Simulation summary

[DFT (LDA)] Cd7HgS7Se (space group R3m), neutral Se-on-S antisite (site 3 of 7), 48-atom cell: computed gap between filled and empty levels = 0.044 eV